First-principles data

formula, space group, case, lab value, functional, remark, result
Ru5 Sc4 V1, "P4/mmm, No. 123", "neutral vacancy on the Ru sublattice (v_Ru) (site 1 of 3), 40-atom simulation cell", -, r2SCAN meta-GGA, -, mean outward NN displacement Δr around the defect 0.007 Å; displacement d_max of the most displaced host atom 0.029 Å
stannite Cu2HgGeS4, -, "Cu-site Pt (PtCu), 10% Pt substitution", "undoped Cu2HgGeS4 (high-temperature orthorhombic, Pmn21): band gap 1.6 eV", HSE06 hybrid DFT, -, theoretical widest DOS gap near the Fermi level EF 0.468 eV; theoretical E_gap (HOMO-LUMO) 0.000 eV
O1 Sc3 Zr1, "Pm-3m, No. 221", "neutral vacancy on the Sc sublattice (VSc), 40-atom supercell, elemental reference states", -, vdW-DF3-opt2, doubtful: it includes the strain energy of another functional's geometry, ΔEf 2.77 eV
Ni5O8, C2/m, "(100) surface, 9.0 Å film", -, r2SCAN+rVV10, not the ground state, ionization potential 5.51 eV
Fe2 Pt3, "Fdd2, No. 43", -, -, r2SCAN meta-GGA, -, electronic DOS in a window of about ±0.2 eV centered on the Fermi energy 0.641 states/eV per atom; DOS spin polarization near EF -50.29 %; highest spin magnetic moment among all atomic sites 3.396 Bohr magnetons
ordered PdIn0.5Ga0.5 (110) surface, "P4/mmm, No. 123", 10.9 Å thick film, -, MVS, -, electronic DOS in a window of about ±0.2 eV centered on the Fermi energy 0.325 states/eV per atom
Ag3 Bi8 Cd1 S15, "Cm, No. 8", dopants on mutually distant sites, -, HSE06 hybrid DFT, -, theoretical widest DOS gap near the Fermi level EF 1.345 eV; theoretical E_gap (HOMO-LUMO) 0.000 eV
Mg1 Mo4 O16 Zn3, "C2, No. 5", -, -, PET-OMAD-S (machine-learned potential), -, Hill shear modulus 32.81 GPa; Young's modulus E in the Hill approximation 91.38 GPa; ω_max(Γ) of the simulation cell 859.7 cm⁻¹; ΔE_mix vs. P2/c ZnMoO4 and P2/c MgMoO4 -0.264 meV atom⁻¹; isotropic Poisson ratio (VRH) 0.393; longitudinal wave speed cL in a polycrystal 5.820 km/s
Al2 O5 Sn1, "Cmcm, No. 63", -, -, DFT (PBEsol), -, theoretical widest DOS gap near the Fermi level EF 3.266 eV; theoretical E_gap (HOMO-LUMO) 3.266 eV
Al4 Cu1 Ni2 (11-20) surface, "R3m, No. 160", 4.1 Å thick film, -, EAM (force field), -, E_surf 1.40 J m-2
Pt7 Rh3 (100) surface, "C2/m, No. 12", 13.7 Å thick film, -, r2SCAN meta-GGA, -, E_surf 2.26 J m-2
Al4 Ni1 Rh2, "R-3m, No. 166", -, -, SevenNet-l3i5 (machine-learned potential), -, stiffness matrix element C44 30.17 GPa; isotropic Poisson ratio (VRH) 0.382; longitudinal wave speed cL in a polycrystal 5.758 km/s; vt (polycrystal) 2.515 km/s; Debye temperature ΘD from the average sound velocity 346.7 K
ScTiSnN, P63mc, "neutral Ti-on-Sn antisite, 32-atom cell, from the pure elements", -, r2SCAN meta-GGA, -, ΔEf 1.05 eV
RbGa2F7, Cmmm, -, -, HSE06 hybrid DFT, doubtful: it includes the strain energy of another functional's geometry, E_f -2.73 eV/atom
Ir1 Mg3 O6, "R-3, No. 148", "Ir-site Os (OsIr) (site 2 of 2), 1 in every 4 substituted", -, sX-LDA, not the ground state; doubtful, theoretical widest DOS gap near the Fermi level EF 0.867 eV; theoretical E_gap (HOMO-LUMO) 0.867 eV; total magnetic moment per cell 5 Bohr magnetons; highest spin magnetic moment among all atomic sites 1.939 Bohr magnetons
TaCo6Al5, Cmmm, -, -, EAM (force field), -, volume per atom 13.4 Å^3/atom
Ag1 Cu3 Pd2, -, "film with its surfaces parallel to the (101) planes, ~8 Å thick ({310} of the parent cubic lattice), outermost Cu replaced by Ni", -, DFT-LDA, -, theoretical bandgap 0.00 eV
ordered NbAs0.25P0.75, "Pmm2, No. 25", "neutral vacancy on the Nb sublattice (VNb) (site 6 of 6), 32-atom simulation cell", -, r2SCAN meta-GGA, -, mean outward NN displacement Δr around the defect 0.004 Å; displacement d_max of the most displaced host atom 0.059 Å
Pb5 S4 Se2 Sn1 (10-10) surface, "P-3m1, No. 164", 10.9 Å thick film, -, SOGGA, -, theoretical bandgap 0.66 eV
Sc3 Te4, "Cmmm, No. 65", -, -, SG4, -, electronic DOS in a window of about ±0.4 eV centered on the Fermi energy 0.403 states/eV per atom
Ba2 N3 P1 (001) surface, "P-1, No. 2", 6.3 Å thick film, -, HSE06 hybrid DFT, -, E_surf 0.66 J m-2
In4 Pd1 Pt2 (10-11) surface, "R-3m, No. 166", 10.8 Å thick film, -, HSE06 hybrid DFT, -, theoretical bandgap 0.00 eV
Ti2Ni2Cu2InAl, P-4m2, "W substituting for Ti (14-fold site), 1 in 8", -, r2SCAN+SOC, doubtful: it includes the strain energy of another functional's geometry, substitution energy 2.04 eV
NiC4N2H8O4, "C2/m, No. 12", "O-site F (FO), 1 in every 8 substituted", -, HSE06 hybrid DFT, -, theoretical E_gap (HOMO-LUMO) 2.208 eV; total magnetic moment per cell 5 Bohr magnetons; highest spin magnetic moment among all atomic sites 1.711 Bohr magnetons